Computed values

FeIr5 (Cmmm) | r²SCAN | density of states within about 0.4 eV of the Fermi energy 0.904 states/eV per atom | maximum local spin moment 3.241 μ_B
Sr4Ir4AlCdSi2 (I4mm, #107) | HSE | formation energy per atom -0.63 eV atom⁻¹
YHfP2 (C2/m, #12) | GGA-PBEsol | density of states within about 0.4 eV of the Fermi energy 0.339 states/eV per atom
AlBAs2 (P-4m2, #115) | rMGGAC | theoretical minimum direct band gap 1.278 eV
TaNi6Sn (P4/mmm), -1% biaxial strain in the (110) plane | PET-OMat-S (machine-learned potential) (remark: without LO-TO splitting) | maximum zone-center phonon frequency (no LO-TO splitting) 257 1/cm
PtPdNi2Si2 (P3m1, #156) | GGA-PBEsol | density of states within about 0.2 eV of the Fermi energy 0.413 states/eV per atom | unscreened plasma energy averaged over polarisation directions 5.375 eV | ω_p (basal plane) 5.460 eV | Drude plasma frequency for light polarized along c 5.201 eV | direction-averaged ρλ 11.03 10⁻¹⁶ Ω m² | in-plane ρλ product 11.24 10⁻¹⁶ Ω m²
LiInSn2O6 (R3) | r²SCAN (remark: doubtful) | harmonic mean of the directional hole effective masses 1.916 m_e
LiKSO4 (I-4, #82), on the lattice of LiAgSO4 | GGA-PBEsol | lowest q = 0 optical phonon frequency ν_opt (minus sign if imaginary) -84.62 1/cm | mean high-frequency relative permittivity 2.235 | zero-frequency electronic refractive index (directional average) 1.495 | n_e − n_o -0.001; vs measured: unstrained LiKSO4 (II, P63): size of the birefringence 0.0006 (at 546.1 nm); unstrained LiKSO4 (P63): refractive index 1.4717 (at 589 nm, along c, 298 K)
In2PSb (Pmc21, #26) | GGA-PBEsol | Debye characteristic temperature from elastic data 229.4 K
InAlGa2P4 (Pmm2) | GFN1-xTB (tight binding) | mixing energy relative to InGa3P4 and InAl3P4 in the Pmm2 structure -33.16 meV atom⁻¹
CaAgIn5 (P4/mmm) | r²SCAN+SOC | formation energy per atom -0.26 eV atom⁻¹
CoPtSe4 (P2/m, #10), -3% uniaxial strain along [010] | PBEsol+DMFT | largest paramagnetic-state d-shell local moment at long times 0.082 μ_B | maximum equal-time d-shell moment 1.337 μ_B | mass enhancement m*/m 1.103